First-principles data

Within r2SCAN+rVV10 on rev-vdW-DF2 geometries, an ordered monolayer of the phosphonic acid C12H27O3P (R-PO(OH)2 → RPO3* + H2, R = dodecyl) on bare Pt(111) (remark: not checked against measurements; a small difference, which magnifies errors) is found to have a differential reaction energy per molecule from 3.75 to 4.28 molecules/nm² (negative = favorable) of -1.6 eV and a differential reaction energy per molecule from 4.28 to 5.00 molecules/nm² (negative = favorable) of -0.6 eV.
The fluorine–silicon complex (F_O–Si_Hf) in baddeleyite-type HfO₂ (charge 0, spin 1/2, on the O site with 3 Hf at a mean 2.08 Å, about C1 symmetry, nucleus: O with 1 Si at 1.72 Å and 3 Hf at 2.19 to 2.37 Å, 1.72 Å from the atom with the most spin) was studied in r2SCAN on HSE06 geometries (remark: in a test radical the isotropic part was over 25% off the all-electron value), where its isotropic ¹⁷O hyperfine constant A_iso equals -44.8 MHz and its anisotropic ¹⁷O hyperfine coupling constant b (A∥ = a + 2b) equals -6.06 MHz.
Fluorine replacing sulfur in molybdenite (MoS₂) in P6₃/mmc (μ_tot(q = +1) = 0 μB, μ_tot(q = 0) = 1 μB) was studied in HISS (remark: this method missed its lab check), where its (1+/0) CTL above the VBM equals 0.45 eV and its (1+/0) CTL below the CBM equals 0.87 eV.
Within HSE06, Cl on Se's site in free-standing monolayer WSe2 (2H) under 2% biaxial compression is found to have a charge state with the lowest formation energy at midgap E_F of 1 e, a q_max (stable charge states) of 1 e and a stable charge state, min. of -1 e.